Calculated properties

Calculations on a neutral O vacancy (3-fold site) in Al3PO7 (R3m) (33-atom cell, from the pure elements) with DFT (PBEsol) yield a formation energy E_f of 7.0 eV.